DFT results

anti-Ruddlesden-Popper OP$_2$Sr$_4$
functional: r2SCAN+rVV10
energy of formation: -1.81 eV per atom